Simulation summary

formula & space group & method & remark & result & measured \\
\hline
NbTa & Cmmm & r2SCAN meta-GGA & - & K$_0$ 189 GPa & - \\
cubic YMg(111)/hexagonal Ti$_2$AlC(0001) interface & - & r2SCAN+rVV10 & - & interfacial work of separation 2.80 J/m^2; shortest film–substrate distance 2.88 angstrom; ΔΦ (YMg relative to Ti$_2$AlC) -1.54 eV & - \\
M'-GdTaO$_4$(11$\bar{1}$)/hexagonal ZnS(10$\bar{1}$0) [4H polytype] interface & - & r2SCAN+rVV10 & - & interfacial work of separation 0.781 J/m^2; shortest film–substrate distance 1.94 angstrom; interface dipole potential -0.750 eV & - \\
α-SrTa$_2$O$_6$(100) covered by cubic LaRh$_2$(110) & - & r2SCAN+rVV10 with HSE06 band edges & this method failed a lab check: a barrier's change between two metals on one substrate & electron Schottky barrier 0.341 eV; hole Schottky barrier 4.46 eV & - \\
Pm-3m Sc3InN(100) on Pnna GeAsSe(001) & - & r2SCAN+rVV10 & this method failed a lab check: work of separation & interfacial work of separation 2.31 J/m^2 & - \\
fcc Pt(111)/vacancy-ordered double perovskite Cs$_2$ZrCl$_6$(111) interface & - & r2SCAN+rVV10 & this method failed a lab check: work of separation & interfacial work of separation 0.462 J/m^2 & - \\
monoclinic TaSe$_3$(10$\bar{1}$)/cubic Ir(111) interface & - & r2SCAN+rVV10 & - & interfacial work of separation 1.07 J/m^2; shortest film–substrate distance 2.35 angstrom; ΔΦ (TaSe$_3$ relative to Ir) -0.363 eV & - \\
fcc Pt(111)/hexagonal TaSi$_2$(0001) interface & - & r2SCAN+rVV10 & - & interfacial work of separation 5.31 J/m^2; shortest film–substrate distance 2.33 angstrom; ΔΦ (Pt relative to TaSi$_2$) 1.62 eV & - \\
double perovskite O$_6$Sr$_2$TaY & - & r2SCAN meta-GGA & - & work of adhesion W$_{ad}$ on Al(001) (r2SCAN) 1.06 J/m^2; interfacial energy with Al(001) (r2SCAN) 1.29 J/m^2; ratio of work of adhesion to work of cohesion for the interface with Al(001) (DFT-r2SCAN) 0.50 & - \\
Pb/CdSe(0001) interface & - & r2SCAN with HSE06 band edges & this method failed a lab check: a barrier's change between two contacts on one III–V crystal; this method failed a lab check: a barrier's change between two nitrides or other such compounds on Si or Ge & electron Schottky barrier -0.248 eV; hole Schottky barrier 1.66 eV & - \\
AlN/AlGaN (50% Al) on a (10$\bar{1}$0) AlN substrate & - & HSE06+SOC & - & CBO (Al$_{0.5}$Ga$_{0.5}$N − AlN) -0.707 eV; calculated band gap E$_g$ of AlN 5.64 eV; calculated band gap E$_g$ of Al$_{0.5}$Ga$_{0.5}$N 4.47 eV & - \\
CsCl-type HoHg(110)/SiC(110) [F$\bar{4}$3m] interface & - & r2SCAN+rVV10 & this method failed a lab check: work of separation & interfacial work of separation 2.85 J/m^2 & - \\
Lu$_3$Si$_5$/Si(001) interface & - & r2SCAN with HSE06 band edges & - & electron Schottky barrier 0.0483 eV; hole Schottky barrier 1.07 eV & - \\
P-31m Ta2N(0001) on P63/mmc Ru(0001) & - & r2SCAN+rVV10 & - & interfacial work of separation 6.34 J/m^2; shortest film–substrate distance 2.47 angstrom; ΔΦ (Ta$_2$N relative to Ru) -0.256 eV & - \\
Ta(110) coating on baddeleyite-structured HfO$_2$(001) & - & r2SCAN+rVV10 & - & interfacial distance 1.43 angstrom & - \\
P63/mmc Ta4AlC3(0001) on I-42d CaGeN2(101) & - & r2SCAN+rVV10 & this method failed a lab check: work of separation & interfacial work of separation 2.50 J/m^2 & - \\
cubic Fe(111)/rhombohedral RbSmO$_2$(0001) interface & - & r2SCAN+rVV10 & this method failed a lab check: work of separation & interfacial work of separation 0.319 J/m^2 & - \\
Fm-3m Pt(100) on P-3m1 CaI2(0001), fit 2 & - & r2SCAN+rVV10 with HSE06 band edges & this method failed a lab check: a barrier's change between two metals on one substrate & electron Schottky barrier 2.42 eV; hole Schottky barrier 1.86 eV & - \\
1L-HfS$_2$/1L-PbI$_2$ & - & HSE06 with r2SCAN's spin-orbit shift & - & calculated band gap E$_g$ of PbI$_2$ 2.54 eV; calculated band gap E$_g$ of HfS$_2$ 2.01 eV & - \\
InP/MgSTe (18.75% Te) on a (110) InP substrate & - & HSE06+SOC & this method failed a lab check: barrier for electrons & CBO (MgS$_{0.8125}$Te$_{0.1875}$ − InP) 0.831 eV & - \\
cubic NbN(100)/rhombohedral AgScO$_2$(01$\bar{1}$2) interface & - & r2SCAN+rVV10 & this method failed a lab check: work of separation & interfacial work of separation 2.28 J/m^2 & - \\
orthorhombic ScAlN$_2$(010) [wurtzite (10-10)]/cation-ordered rock-salt Li$_3$NbO$_4$(110) interface, coincidence cell 2 & - & r2SCAN+rVV10 & - & interfacial work of separation 1.18 J/m^2; shortest film–substrate distance 1.91 angstrom; interface dipole potential -0.348 eV & - \\
orthorhombic MgSiN$_2$(100) covered by hexagonal Mg(0001) & - & r2SCAN+rVV10 with HSE06 band edges & this method failed a lab check: a barrier's change between two metals on one substrate & electron Schottky barrier 3.01 eV; hole Schottky barrier 2.58 eV & - \\
tetragonal MgSiAs$_2$(001)/tetragonal SnF$_4$(001) heterointerface & - & r2SCAN+rVV10 with HSE06 band edges & - & VBO (MgSiAs$_2$ − SnF$_4$) 4.86 eV; CBO (MgSiAs$_2$ − SnF$_4$) 1.08 eV & - \\
trigonal BaMg$_2$As$_2$(0001)/cubic GaAs(110) heterointerface & - & r2SCAN+rVV10 with HSE06 band edges & - & VBO (BaMg$_2$As$_2$ − GaAs) -0.503 eV; CBO (BaMg$_2$As$_2$ − GaAs) -0.235 eV & - \\
cubic lanthanum antimonide (100) on a rhombohedral barium hexafluorostannate (10-10) substrate & - & r2SCAN+rVV10 & - & shortest film–substrate distance 2.20 angstrom; interface dipole potential -1.23 eV & - \\
R-3m La2GeI2(0001) on Fd-3m Ge(111) & - & r2SCAN+rVV10 with HSE06 band edges & - & VBO (La$_2$GeI$_2$ − Ge) -0.699 eV; CBO (La$_2$GeI$_2$ − Ge) -0.734 eV & - \\
Ni(111) coating on rutile-structured SiO$_2$(100) & - & r2SCAN+rVV10 & this method failed a lab check: a work of adhesion's change between two substrates & interfacial work of separation 0.650 J/m^2; metal–substrate work of adhesion W$_a$ (not exceeding 2σ_metal) 0.648 J/m^2; Young–Dupré contact angle 138 degrees & Ni on SiO2: work of adhesion 1.02 J/m² (liquid metal, sessile drop) \\
cubic AlP(110)/rhombohedral RbNdS$_2$(10$\bar{1}$1) heterointerface & - & r2SCAN+rVV10 with HSE06 band edges & 4f levels left out & VBO (AlP − RbNdS$_2$) 0.786 eV; CBO (AlP − RbNdS$_2$) -0.0246 eV & - \\
ε-Cu$_{15}$Si$_4$(110)/orthorhombic NiSi(011) interface & - & r2SCAN+rVV10 & - & interfacial work of separation 3.07 J/m^2; shortest film–substrate distance 2.21 angstrom; ΔΦ (Cu$_{15}$Si$_4$ relative to NiSi) -0.250 eV & - \\
cubic LiCl(100)/scheelite CaWO$_4$(001) heterointerface & - & r2SCAN+rVV10 with HSE06 band edges & - & VBO (LiCl − CaWO$_4$) 0.600 eV; CBO (LiCl − CaWO$_4$) 2.91 eV & - \\
monoclinic Bi$_2$O$_3$(11$\bar{1}$)/thortveitite-type Lu$_2$Si$_2$O$_7$(110) interface & - & r2SCAN+rVV10 & - & interfacial work of separation 0.825 J/m^2; shortest film–substrate distance 2.21 angstrom; interface dipole potential -1.30 eV & - \\